Calculated properties

ordered Hf0.6Zr0.4S0.8Se1.2 [No. 8], atomically thin sheet, 2 layers / sX-LDA (remark: doubtful) / electron affinity: 5.5 eV
HT-TiPtGe, (010) surface plane, 3.9 Å film / DFT-r2SCAN / surface energy: 1.8 J/m²
iridium monoboride (IrB) [No. 63], substitutional cobalt impurity at the iridium site, 1 in 16 / DFT-r2SCAN / lattice constant a: 3.982 Å / lattice constant b: 5.836 Å / lattice constant c: 3.899 Å / mean distance from the doped site to its 5 nearest neighbours: 2.066 Å / change in volume per atom: -1.465 %
La2Au4Ga3Al [C222], Pd substituting for Au (site 2 of 3), 1 in 12 / DFT-HSE06 / substitution energy: -0.5 eV